Calculated properties

Crystal & Symmetry & System & Functional & Result \\
\hline
BaYAgTeSe2 & Cmcm & - & HSE06 + SOC & intrinsic a-axis conductivity per unit relaxation time (σ$_a$/τ) at T = 900 K 0.00074 ×10¹⁸ per Ω m s; undoped conductivity σ along lattice vector b divided by scattering time τ at 900 K 0.00012 ×10¹⁸ per Ω m s; σ$_{cc}$/τ at zero doping and T = 900 K 0.00037 ×10¹⁸ per Ω m s \\
Ba2ZrO4 & Pbam & - & r2SCAN meta-GGA & formation energy from the elements -3.3 eV/atom \\
HfZrO$_4$ (HZO) & P2$_1$/c, No. 14 & valence-band holes & r2SCAN + SOC & thermopower at 900 K for a doping level of 1e+18 cm⁻³ 727 uV/K; thermopower at 900 K for a doping level of 1e+19 cm⁻³ 529 uV/K; thermopower at 900 K for a doping level of 1e+20 cm⁻³ 332 uV/K; thermopower at 900 K for a doping level of 1e+21 cm⁻³ 154 uV/K \\
MgCd$_2$Se$_3$ & Imm2, No. 44 & - & r2SCAN+rVV10 and r2SCAN & elastic constant C$_{44}$ 22.5 GPa; elastic constant C$_{55}$ 22.6 GPa; elastic constant C$_{66}$ 8.5 GPa \\
I-copper tungsten sulfide & - & valence-band holes & r2SCAN + SOC & thermopower at 600 K for a doping level of 1e+18 cm⁻³ 722 uV/K; thermopower at 600 K for a doping level of 1e+19 cm⁻³ 524 uV/K; thermopower at 600 K for a doping level of 1e+20 cm⁻³ 328 uV/K; thermopower at 600 K for a doping level of 1e+21 cm⁻³ 147 uV/K \\
Tm2Mn2O7 & Fd-3m & at 300 K & r2SCAN+U & phononic part of the thermal conductivity 4.2 W m⁻¹ K⁻¹; κ$_{lat}$ without phonon-isotope scattering 4.2 W m⁻¹ K⁻¹; phonon thermal conductivity for a grain size of 100 nm 3.0 W m⁻¹ K⁻¹; lattice contribution to the thermal diffusivity 1.5 mm²/s; C$_V$ per unit volume 2.87 MJ/(m³ K); specific-heat-weighted anharmonic phonon linewidth in percent of frequency 2.6 \\
Li2TlPdBr6 & P-1 & - & r2SCAN+rVV10 and PBEsol+U & ε(0) 13 \\
Ca2SnGeN4 & Pmn21 & - & r2SCAN meta-GGA & ε(0) 11 \\
CuGaSiSe$_4$ & I$\bar{4}$, No. 82 & negative charge carriers (e⁻) & HSE06 + SOC & thermopower at 600 K for a doping level of 1e+18 cm⁻³ -432 uV/K; thermopower at 600 K for a doping level of 1e+19 cm⁻³ -248 uV/K; thermopower at 600 K for a doping level of 1e+20 cm⁻³ -133 uV/K; thermopower at 600 K for a doping level of 1e+21 cm⁻³ -73 uV/K \\
BaCu$_2$SiS$_4$ & I222, No. 23 & - & r2SCAN meta-GGA & cell volume per atom 22 Å3/atom \\
Ba$_2$SrAl$_2$As$_4$ & C2/m, No. 12 & evaluated at temperature T = 600 K & r2SCAN+rVV10 & a-axis lattice thermal conductivity 1.0 W m⁻¹ K⁻¹; phonon thermal conductivity along b 1.9 W m⁻¹ K⁻¹; c-axis lattice thermal conductivity 0.89 W m⁻¹ K⁻¹ \\
ZnS (zinc sulfide) & P3m1, No. 156 & - & r2SCAN meta-GGA & specific isochoric heat capacity c$_v$ at T = 298 K 0.462 J/g·K \\